compound	space group	system	functional	remark	result
gas-phase reaction SiH3(NEt2) → SiH2 + HNEt2	-	-	transition-state theory on ωB97M(2)//PBE0-D3(BJ)	not checked against measurements	log10 k∞ (s⁻¹) at 200 °C -17.6; log10 k∞ (s⁻¹) at 300 °C -12.2; log10 k∞ (s⁻¹) at 400 °C -8.4
Si(ads) on the CrB-type LuSi(010) surface (Lu termination)	-	ideal cut, lowest-energy termination	r2SCAN + transition-state theory with r2SCAN vibrations	this method missed its lab check on pure metals' adatoms; this ideal face wouldn't be stable in equilibrium	log10[Dd (cm²/s)] along [001] at T = 300 °C -13.4
C on Se's site in free-standing monolayer 1T-ZrSe2	-	-	rev-vdW-DF2	-	stable defect charge q (EF = midgap) -1 e
antipolar o-Hf0.5Zr0.5O2 (Pbca) with Si substituted at 6.25% of the cation sites	-	clamped to the polar phase's (111) plane at -1% biaxial strain, in its own lowest orientation, one quasi-random Hf15Zr15Si2O64 cell	HSE06 on r2SCAN+rVV10 geometries	not checked against measurements	energy difference from the polar Pca2_1 film, E − E_film(Pca2_1) 21.8 meV per formula unit
YAG (Y3Al5O12)	Ia-3d	P on O's site	r2SCAN with HSE06 band edges	an unsure finite-size correction; the host's gap may be too narrow; this method missed its lab check	E(+5/+3) - E_VBM 2.44 eV; E_CBM - E(+5/+3) 3.82 eV; E(+3/+1) - E_VBM 2.96 eV; E_CBM - E(+3/+1) 3.29 eV
wurtzite Zn0.67Mg0.33O with Ge on 2.08% of the cation sites and compensating vacancies on 2.08% of the cation sites	-	stress-free, one quasi-random Zn30Mg16GeO48 cell, single domain	DFT (PBEsol)	the same calculation in r2SCAN+rVV10 missed its lab check	piezoelectric coefficient d33 15.8 pm/V; piezoelectric coefficient d31 -6.9 pm/V; piezoelectric coefficient d15 -11.2 pm/V; d33,f (clamped film, along c) 8.00 pm/V
reaction Mo(C6H6)2(g) + 4 O3(g) → Mo(s) + C6H6(g) + 6 CO2(g) + 3 H2(g)	-	-	RPBE//rev-vdW-DF2	this method missed its lab check, putting depositions too far uphill	electronic contribution to the reaction energy -30.99 eV; free energy of reaction, ΔGr, at 200 °C and a partial pressure of 1 bar for each gas -34.47 eV; free energy of reaction, ΔGr, at 300 °C and a partial pressure of 1 bar for each gas -35.13 eV; free energy of reaction, ΔGr, at 400 °C and a partial pressure of 1 bar for each gas -35.79 eV
gas-phase dissociation SiCl3(acac)⁺ (in loosely held pieces) → SiCl3⁺ + acac	-	acac: acetylacetonato	ωB97M-V//ωB97X-D3(BJ)	not checked against measurements	ΔE_diss(0 K) 3.18 eV
Pd2Si	P-62m, #189	randomly distributed Pd vacancies, 12.2 per 100 lattice sites, or 18% of the Pd sites	DFT (PBEsol)	a cell changed shape, which a film might not allow	minimum interatomic distance r_min for Si-Si pairs 2.47 angstrom; closest Si···Pd contact 2.29 angstrom; minimum interatomic distance r_min for Pd-Pd pairs 2.69 angstrom
amorphous indium gallium zinc oxide with an atomic ratio of In:Ga:Zn = 1:1:4	-	Zn atom (bonded to 4 O at 1.96 to 1.99 Å), defect-free, quenched sample 3	LAK on r2SCAN geometries	such values missed their lab check; a learned potential made the glass	electric quadrupole interaction constant C_Q(⁶⁷Zn) 14.5 MHz
extra H atom at an interstitial site near the amorphous Al2O3/amorphous In3GaZn2O8 interface	-	2.5 Å into the amorphous In3GaZn2O8 from interface 1, bonded to 1 O at charge +1, bonded to 1 O at charge -1	DFT (r2SCAN)	one site in one model; one charge is only metastable; the glass itself may hold the carrier; the H stays a proton, with its electrons on the stack's own atoms; the same calculation in HSE06 missed its lab check	Fermi level above the amorphous In3GaZn2O8 VBM at which charge states +1 and -1 have equal formation energy 2.02 eV
3R-MoS2	R3m	interstitial As	hybrid DFT (HSE06)	-	nearest-neighbor As-S distance (charge state +3) 2.37 angstrom; nearest-neighbor As-S distance (charge state +2) 2.30 angstrom; nearest-neighbor As-S distance (charge state +1) 2.26 angstrom; nearest-neighbor As-S distance (charge state -1) 1.99 angstrom
a-Al2O3 slab with 7.2 surface OH per nm²	-	bis(tert-butylimido)bis(dimethylamido)molybdenum adsorbed, 2.22 nm² cell	transition-state theory on r2SCAN+rVV10	not checked against measurements; includes a surface proton's move; one patch of a glass that a learned potential made; the slab has a lower form	Arrhenius desorption activation energy of the intact molecule at 250 °C 1.69 eV; log10 of the prefactor of molecular desorption in s⁻¹ at 250 °C 24.6; log10(k_des/s⁻¹) for molecular desorption at 150 °C 4.5; log10(k_des/s⁻¹) for molecular desorption at 250 °C 8.3; log10(k_des/s⁻¹) for molecular desorption at 350 °C 10.9; log10(k_des/s⁻¹) for molecular desorption at 450 °C 12.8
loss of one N(CH3)2 ligand from Al(N(CH3)2)3F* to form Al(N(CH3)2)2F* + N(CH3)2* on the Al-terminated Al3Ti(110) facet	-	-	rev-vdW-DF2	-	r(Al···N) of the scissile bond in the transition structure 2.83 angstrom; magnitude of the TS imaginary frequency with the slab atoms held fixed 86 cm^-1; transition-state net Bader charge of the adsorbate -1.60 e; zero-point energy contribution to the forward activation barrier -0.07 eV
initially bare m-HfO2(-111) after substitution of 5.3 O/nm² by 2 F per O removed	-	1.31 nm² cell	r2SCAN+rVV10	-	modification-induced vacuum level shift, measured against the potential deep inside the slab 1.58 eV
gaseous BEtCl	-	name: chloro(ethyl)boron	ωB97M-V//ωB97X-D3(BJ)	not checked against measurements	vertical ionization energy 7.74 eV; electron affinity (vertical) 0.13 eV; adiabatic electron affinity (EA_a) 0.76 eV; VDE (anion) 1.25 eV